Q: What does PET-MAD, on structures that it relaxed and DFT didn't give for the (110) surface of Sr7CuBi2 (Cmc21) (remark: on (110), next to Sr)?
A: The activation energy for N₂* dissociation (ML potential energies and geometries) is 0.97 eV, the MLIP transition-state energy for N₂ dissociation on MLIP-relaxed structures is -1.15 eV and the E_ads(dissociated N₂, adjacent fragments, MLIP//MLIP) is -2.98 eV.